First-principles data

rev-vdW-DF2 gives the band of the scissor of BH2 bonded to two Ge (one mode per cell) at the reacting site after the step B2H6(g) → BH3* + BH3(g) (at the two atoms of one dimer (bare Ge and bare Ge)) on otherwise H-covered Si(001)-2×1, with its top layer of Ge (2.4 nm² surface cell) (remark: the product may have lower forms) a harmonic normal-mode frequency of 1029 1/cm.

ωB97X-D3(BJ) gives gaseous IrS3⁺ (singlet, rearranged, cation of: iridium trisulfide) (remark: lacks the spin-orbit correction) a harm. freq. (mode 1/6, ascending) of 75 1/cm, a harm. freq. (mode 2/6, ascending) of 101 1/cm, a harm. freq. (mode 3/6, ascending) of 306 1/cm, a harm. freq. (mode 4/6, ascending) of 374 1/cm, a harm. freq. (mode 5/6, ascending) of 520 1/cm and a harm. freq. (mode 6/6, ascending) of 673 1/cm.

rev-vdW-DF2 gives the band of the O-H stretch of OH bonded to Ge (4 modes per cell) on OH/H-terminated Ge(100)-(2×1) (one of each per dimer, all OH on the same side of the dimer row) (1.3 nm² surface cell) an intensity-weighted centroid of the harmonic frequencies of 3623 1/cm.

PBEsol at r2SCAN's lattice gives Mg on Si's site next to interstitial C in 4H-SiC (P63mc) (4H polytype, charge -2, Cs symmetry, local vibrational mode: the 2nd highest of 3, mainly a stretch of Si-C) (remark: may lie within the host's longitudinal optical band) a mode frequency (harmonic) of 948 1/cm.

GGA-PBEsol predicts that the band of the symmetric Ru-C stretch of CH bonded to two C and Ru (one mode per cell) at the reacting site after the step O-H* + Ru(EtCp)(dmpd) → O-Ru(EtCp)* + Hdmpd (dmpd = 2,4-dimethylpentadienyl) on α-cristobalite SiO2(101) with 4.9 single silanols per nm² (1.6 nm² cell) (remark: such values missed their lab check in r2SCAN+rVV10; the product may have lower forms; less sure, as it couples to atoms that were held) has a harmonic normal-mode frequency of 450 1/cm.

r²SCAN gives an interstitial carbon atom in beta-silicon nitride (charge +3, Cs symmetry, local vibrational mode: the highest of 3) a mode frequency (harmonic) of 1230 1/cm and a harmonic vibrational wavenumber after ¹²C → ¹³C isotopic substitution of the defect's C of 1200 1/cm.

r²SCAN gives a scandium dopant on an aluminum site adjacent to an interstitial hydrogen atom in wurtzite aluminum nitride (P63mc, no. 186) (charge -1, Cs symmetry, local vibrational mode: the 2nd highest of 3) a mode frequency (harmonic) of 1548 1/cm and a wavenumber ν̃ in the harmonic approximation for ²H on the defect's H site of 1116 1/cm.

r2SCAN+rVV10 predicts that the band of the symmetric Ti-O stretch of O bonded to three Ti (mixed with the motion of the slab's own bonds; the 2nd highest in wavenumber of 3 such; 11 modes per cell) on TiN(111), with a full layer of O in the places of the next N (0.9 nm² surface cell) (remark: such values missed their lab check in r2SCAN+rVV10; an idealized termination) has an intensity-weighted centroid of the harmonic frequencies of 547 1/cm.

r2SCAN+rVV10 gives the band of the torsion of CH3 bonded to Si (2 modes per cell) at the reacting site after the step C-H* + SiMe3(NMe2) → C-SiMe3* + HNMe2 on diamond(111), with one H on each top C atom (0.9 nm² cell) (remark: the product may have lower forms; less sure, as it couples to atoms that were held) an intensity-weighted centroid of the harmonic frequencies of 340 1/cm and a harmonic wavenumber with deuterium substituted for hydrogen of 250 1/cm.

r²SCAN predicts that a hafnium dopant on a gallium site adjacent to an interstitial hydrogen atom in monoclinic gallium(III) oxide (charge 0, at a 6-fold site of Ga, Cs symmetry, local vibrational mode: the highest of 3) has a mode frequency (harmonic) of 1538 1/cm, a harmonic vibrational frequency (80-site supercell, single k-point) of 1546 1/cm and a wavenumber ν̃ in the harmonic approximation for ²H on the defect's H site of 1117 1/cm.

r²SCAN predicts that a lutetium dopant on a hafnium site adjacent to a silicon dopant on a hafnium site in m-hafnia (charge -1, C1 symmetry, local vibrational mode: the highest of 2, mainly a stretch of O-Si) (remark: its lab check passed, but had no case like this) has a mode frequency (harmonic) of 966 1/cm, a harmonic vibrational frequency with silicon-30 substituted for the defect's silicon-28 atom of 960 1/cm and a harmonic frequency ω with an O atom 1.63 Å away from the defect's Si labeled as ¹⁸O instead of ¹⁶O of 926 1/cm.

r2SCAN+rVV10 predicts that the band of the in-plane vibration of H bonded to three Mo (mixed with the up-and-down vibration of H bonded to three Mo; the higher in wavenumber of 2 such; one mode per cell) at the reacting site before the step Br* + H* → HBr (earlier: HBr dissociates at a bond to H) on bare Mo(110) (1.1 nm² cell) (remark: such values missed their lab check in r2SCAN+rVV10) has a harmonic normal-mode frequency of 839 1/cm and a harmonic wavenumber with deuterium substituted for hydrogen of 595 1/cm.

r2SCAN+rVV10 predicts that the band of the C-N stretch of NH bonded to C and Ru (mixed with the bend of CH bonded to two C and Ru; one mode per cell) at the reacting site after the step aniline → NHPh* + H* (aniline dissociates at a bond to H) on bare Ru(0001) (1.0 nm² cell) (remark: such values missed their lab check in r2SCAN+rVV10; the product may have lower forms) has a harmonic normal-mode frequency of 1270 1/cm.

ωB97X-D3(BJ) predicts that gaseous SiF2⁻ (doublet, anion of: silicon difluoride) has a harm. freq. (mode 1/3, ascending) of 304 1/cm, a harm. freq. (mode 2/3, ascending) of 680 1/cm and a harm. freq. (mode 3/3, ascending) of 685 1/cm.

r2SCAN+rVV10 predicts that the band of the bend of OH bonded to three Al (the lower in wavenumber of 2 such; one mode per cell) on Al2O3 (amorphous, surface OH: 7.2 nm⁻²) (1.1 nm² surface cell) (remark: such values missed their lab check in r2SCAN+rVV10; one small patch, and a learned potential made the glass) has a harmonic normal-mode frequency of 1126 1/cm.

PBEsol at r2SCAN's lattice predicts that a vacant oxygen site adjacent to an interstitial hydrogen atom in monoclinic zirconium dioxide (P21/c, no. 14) (charge +1, at a 3-fold site of O, C1 symmetry, local vibrational mode: the 2nd highest of 2) (remark: the H fills the vacancy) has a mode frequency (harmonic) of 1055 1/cm.